First-principles data

compound  symmetry  system  functional  remark  result
AlN  -  Mn on the Al site, charge +1, spin 3/2, about Cs symmetry, nucleus: Al with 4 N at 1.87 to 1.94 Å, 3.05 Å from the atom with the most spin, mean of 2 alike  HSE06  -  e²qQ/h of ²⁷Al 5.88 MHz; quadrupole asymmetry parameter 0.27; spin density integrated over the atom's Voronoi cell 0.004 electrons; integrated s spin density inside the atomic PAW sphere 0.001 electrons; p-orbital spin population in the atom's PAW sphere 0.001 electrons; integrated d spin density inside the atomic PAW sphere 0.001 electrons
MgO  -  S on the O site, charge +1, spin 1/2, about D2h symmetry, nucleus: Mg with 5 O at 1.94 to 2.14 Å and 1 S at 2.32 Å, 2.32 Å from the atom with the most spin, mean of 4 alike  DD-PBE0 on HSE06 geometries  the isotropic part lacks core polarization  isotropic hyperfine constant a(²⁵Mg) 2.02 MHz; ²⁵Mg axial hyperfine parameter b (A∥ = a + 2b) -0.65 MHz
SnF₄(001) surface  -  reaction Sn(N2H4)* + N2H4(g) → Sn(N2H4)2* at a top Sn atom (originally bonded to 6 F), surface unit cell of 1.65 nm²  HSE06-D3(BJ)//r²SCAN+rVV10  not checked against measurements  reaction energy of the ligand uptake step -1.27 eV
amorphous indium gallium oxide with an atomic In:Ga ratio of 1:5  -  Ga atom (bonded to 4 O; 3.87 Å from the defect) at interstitial H (charge -1; as H on metal; nearest metals Ga at 1.5 Å, In at 2.3 Å, Ga at 2.3 Å, Ga at 3.5 Å and Ga at 3.5 Å)  r2SCAN  not checked against measurements; a learned potential made the glass; usually not the lowest form at this charge; includes a lasting rearrangement of the glass; without the cell's charged background, about 0.2 eV higher per unit of positive charge; with the core hole its sign may differ  Ga 1s BE shift (initial state only) vs. mean Ga BE of the defect-free film -0.12 eV; initial-state ΔBE(Ga 1s) vs. the same atom without the defect -0.14 eV
diamond cubic Si  Fd-3m  Au on Si's site next to interstitial Cr, charge -1, spin 2, about Cs symmetry, nucleus: Si with 4 Si at 2.32 to 2.44 Å and 1 Cr at 2.49 Å, 2.49 Å from the atom with the most spin, mean of 2 alike  DD-PBE0 on HSE06 geometries  sensitive to the k-mesh; the isotropic part lacks core polarization  isotropic hyperfine constant a(²⁹Si) 8.00 MHz; anisotropic part b of the silicon-29 hyperfine interaction (where A∥ = a + 2b) 1.43 MHz
tetragonal (P42/nmc) Hf₀.₇₅Zr₀.₂₅O₂ doped with 6.25 at.% Ge (cation basis)  -  relaxed lattice parameters and positions (zero stress), one Hf₂₃Zr₇Ge₂O₆₄ SQS, no configurational averaging  r²SCAN+rVV10  -  Ge effective coordination number 4.0; mean bond length at Ge sites 1.793 angstrom; Hf effective coordination number 6.4; mean bond length at Hf sites 2.125 angstrom; Zr effective coordination number 6.7; mean bond length at Zr sites 2.144 angstrom
pristine (0001) facet of β-phase Si₃N₄  -  O atom (bonded to C and Si, and to Si of the surface; O-C 1.49 Å, O-Si 1.85 Å, O-surface Si 1.75 Å) of intact adsorbed Si(OEt)4, θ = 0.67 nm⁻²  r²SCAN+rVV10  the surface is metastable, as it has a lower form; partly dissociated, with a bond stretched by over 18%  height z (z = 0 at the top heavy atom of the adsorbate-free surface) 1.1 angstrom
Ni impurity at the fcc Rh Σ9 (221)[11̄0] symmetric tilt GB  -  dopant on Rh site, 2.31 dopant atoms/nm²  r2SCAN  -  closest Ni-Rh approach 2.59 angstrom; Bader charge on the nickel solute 0.26 e; dilation normal to the GB plane relative to the clean GB -0.04 angstrom
tetragonal rutile SnO₂  -  Zn on the Sn site, total magnetization (μB): 1 for q = -1, 0 for q = -2  r2SCAN  -  offset ΔQ of the potential energy curve minima for charge states -1 and -2 1.04 amu^½ Å; maximum atomic displacement between charge states -1 and -2 0.06 angstrom
the gas-phase abstraction SiH3N(CH3)2 + F → SiH3N(CH2)(CH3) + HF  -  -  ωB97X-D3(BJ)  -  first reactant's reacting C–H bond length 1.11 angstrom; first-reactant Mayer bond order for the C–H bond that undergoes reaction 0.96; Hirshfeld partial charge on C at the reaction center of the first reactant -0.06 e
amorphous 1:2:1 indium-gallium-zinc oxide  -  O atom (bonded to 3 Ga; 3.27 Å from the defect) at an O vacancy (charge +2; the missing O was bonded to 2 In, 1 Ga and 1 Zn; nearest metals Ga at 2.1 Å, In at 2.3 Å, Zn at 2.6 Å, In at 3.1 Å and Zn at 3.3 Å)  LAK on r²SCAN geometries  such values missed their lab check; a learned potential made the glass  ¹⁷O quadrupole coupling C_Q (eQV_zz/h) 4.35 MHz
adsorbate-free Pt(111)  -  surface Pt atom (bonded to 9 Pt, and to N of the adsorbate; 0.2 Å above the adsorbate-free surface's top heavy atom; one of 2 alike) beside the adsorbed product of the step Ti(NMe2)4 → Ti(NMe2)3* + NMe2*, θ = 0.94 nm⁻²  RPBE ΔSCF on r²SCAN+rVV10 geometries  its lab check passed, but had no case like this; the program warned about the relaxation's electronic state; the product may have lower forms  BE(Pt 4f7/2) relative to the Fermi edge with single-line experimental calibration 71.16 eV; ΔEB(Pt 4f7/2) relative to the substrate line 0.10 eV
amorphous gallium zinc oxide with an atomic Ga:Zn ratio of 2:1  -  O atom (bonded to 3 Ga; 2.45 Å from the defect) at an O vacancy holding one H (charge -1; as H on metal; the missing O was bonded to 3 Ga; nearest metals Ga at 1.5 Å, Ga at 1.7 Å, Ga at 2.1 Å, Zn at 3.6 Å and Ga at 3.6 Å)  r2SCAN  such values missed their lab check; a learned potential made the glass; metals trap two of the electrons  ¹⁷O quadrupole coupling C_Q (eQV_zz/h) 5.24 MHz; η (EFG) 0.59
amorphous In-Ga-Zn oxide (In:Ga:Zn = 2:3:1)  -  In atom (bonded to 6 O; 3.09 Å from the defect) at interstitial H (charge -1; as H on metal; nearest metals In at 1.9 Å, In at 2.0 Å, Ga at 2.7 Å, In at 3.1 Å and Zn at 3.2 Å)  HSE06 on r²SCAN geometries  such values missed their lab check, which had only other elements; a learned potential made the glass; usually not the lowest form at this charge; includes a lasting rearrangement of the glass  C_Q(¹¹⁵In) -99 MHz
BN  F-43m  O on N's site next to Si on B's site, charge +1, spin 1/2, about Cs symmetry, nucleus: B with 4 N at 1.53 to 1.57 Å, 2.51 Å from the atom with the most spin, mean of 2 alike  HSE06  this charge is never the stable one  CQ(¹¹B) 0.49 MHz; quadrupole asymmetry parameter 0.84; spin density integrated over the atom's Voronoi cell 0.018 electrons; integrated s spin density inside the atomic PAW sphere 0.002 electrons; p-orbital spin population in the atom's PAW sphere 0.002 electrons
InAs (F-43m) with Pb on 6.25% of the In sites (1.1×10²¹ cm⁻³)  -  periodic array of neutral dopants, at the undoped r2SCAN+rVV10 lattice, no spin-orbit coupling  TASK on r²SCAN geometries  not checked against measurements; its carriers are neither clearly free nor bound  net magnetic moment per dopant 0.80 μB; Pb magnetic moment 0.11 μB; mag. moment on the atoms bonded to Pb 0.32 μB
aminated (001) surface of monoclinic HfO₂ with 3.8 bridging NH₂ and 3.8 bridging OH groups per nm²  -  Mo atom (in ClMoO2; bonded to 2 O and Cl, and to N and O of the surface) of the adsorbed product of the step N-H* + MoO2Cl2 → N-MoO2Cl* + HCl, θ = 0.95 nm⁻²  HSE06 ΔSCF on r²SCAN+rVV10 geometries  not checked against measurements; the surface is metastable, as it has a lower form; the product may have lower forms; less sure, as electrons probably drifted into a level that the hole pulls down; less sure for a transition metal in a compound  EB(Mo 3d5/2) − EB(Mo 3d5/2, Mo bonded to 2 O and 2 Cl in MoO₂Cl₂ gas) -3.01 eV
elementary step HCO* + * → CO* + H* on NiAl(100) with Al termination  -  -  r²SCAN+rVV10//rev-vdW-DF2  not checked against measurements  reaction energy at infinite separation of the adsorbed species 0.51 eV
wurtzite GaN co-doped with Ca (8.33% of cation sites) and Hf (8.33% of cation sites)  -  (0001) film, +2% biaxial strain, Ga₄₀Ca₄Hf₄N₄₈ SQS cell, homogeneous polarization switching via the h-BN-like structure  HSE06 on r²SCAN+rVV10 geometries  not checked against measurements  ferroelectric switching barrier 357.8 meV per formula unit
α-cristobalite SiO₂(101) surface with 4.9 single silanol groups/nm²  -  reaction O-H* + Ge2H6 → O-GeH3* + GeH4 (first ligand exchange; GeH3 = germyl), 1.63 nm² surface cell  transition-state theory on HSE06-D3(BJ)//r²SCAN+rVV10 with a ωB97M-V cluster correction  r2SCAN+rVV10 missed its lab check on barriers  log10 reaction rate (s⁻¹ per free site, from the gas, 1 Torr, 100 °C) -20.9; log10 reaction rate (s⁻¹ per free site, from the gas, 1 Torr, 200 °C) -16.3; log10 reaction rate (s⁻¹ per free site, from the gas, 1 Torr, 300 °C) -13.3; log10 reaction rate (s⁻¹ per free site, from the gas, 1 Torr, 400 °C) -11.1; log10(k/s⁻¹) from the adsorbed state at 100 °C -15.2; log10(k/s⁻¹) from the adsorbed state at 200 °C -9.6
homogeneous gas-phase abstraction Ru(C4H6)(C6H5C2H5) + NH₂ → Ru(cyclo[C(CHCH₃)CHCHCHCHCH])(CH₂CHCHCH₂) + NH₃  -  PhEt: ethylbenzene  ωB97M-V//ωB97X-D3(BJ)  this method missed its lab check on transition metals' reaction enthalpies  enthalpy of reaction at 298 K -69.7 kJ/mol; Gibbs free energy of the products relative to the reactants at 100 °C and 1 bar -71.3 kJ/mol; Gibbs free energy of the products relative to the reactants at 200 °C and 1 bar -72.0 kJ/mol; Gibbs free energy of the products relative to the reactants at 300 °C and 1 bar -72.8 kJ/mol; Gibbs free energy of the products relative to the reactants at 400 °C and 1 bar -73.7 kJ/mol
ordered Hf₀.₅Zr₀.₅O₂  Pc  Sb on the Hf site, net spin moment: 0 μB for charge -3, 1 μB for charge -4, metastable defect configuration for charge -4  HISS  one charge is never the lowest (negative U); the same atoms are lower as another defect; from an extrapolated curve; such values missed their lab check  E(q = -4, Req of q = -3) − E(q = -4, Req of q = -4) 1.59 eV; mean number of phonons emitted (Huang–Rhys factor) on relaxing in charge state -4 from the charge -3 geometry 53
Fe adatom on a freestanding 2H-MoSe₂ monolayer  -  -  r²SCAN+rVV10+SOC  the same atoms are lower as another defect; such values missed their lab check  (-1/0) CTL above the VBM 1.74 eV; (-1/0) CTL below the CBM -0.28 eV; (0/-1) transition level referenced to vacuum -3.74 eV
amorphous In-Zn oxide (In:Zn = 1:5)  -  Zn atom (bonded to 4 O at 1.94 to 2.00 Å), defect-free, quenched sample 5  r²SCAN with semicore states  such values missed their lab check; a learned potential made the glass  ⁶⁷Zn C_Q 23.7 MHz